DD-PBE0 on HSE06 geometries predicts that a nearest-neighbor N_O–H_i pair in A-La2O3 (charge -1, spin 1/2, on the O site with 6 La at a mean 2.73 Å, about C3v symmetry, nucleus: La with 6 O at 2.36 to 2.78 Å, 1 H at 2.38 Å and 1 N at 2.83 Å, 2.38 Å from the atom with the most spin, mean of 3 alike) (remark: hardly checked against measurements for such a metal; this charge is never the stable one; the orbital term is left out, and may be large; the isotropic part lacks core polarization) has an isotropic ¹³⁹La hyperfine coupling a of -17.6 MHz and an axial ¹³⁹La hyperfine coupling b (A∥ = a + 2b) of 5.13 MHz.